DFT results

Bi1 Sb5 Te9 (P3m1), cell parameters taken from InSb5Te9 by HSEsol -> calculated band gap E_g 0.38 eV